First-principles data

Calculations on indium gallium nitride (InGa₃N₄) (space group P3m1) (600 K) with r2SCAN yield a frequency below which heat is carried (50%) of 110 cm-1 and a frequency below which heat is carried (90%) of 201 cm-1.

Calculations on Y2SiO4(CO3) (space group P-1) with r2SCAN yield a specific heat at 300 K of 0.552 J/(g K).

Calculations on lanthanum nickel borocarbide (space group I4/mmm) with r2SCAN yield a highest mode slope of 5.8 cm-1/GPa, a highest mode Gruneisen parameter of 0.81, a least Gruneisen parameter of modes from 50 cm-1 of 0.81 and a bulk modulus of 173 GPa.

With r2SCAN+U, we obtain for Mg₇NiSi₄O₁₆ (space group P1̄) (600 K) a median free path (heat carriers) of 12 nm, a median speed (heat carriers) of 4.5 km/s and a median lifetime (heat carriers) of 2.7 ps.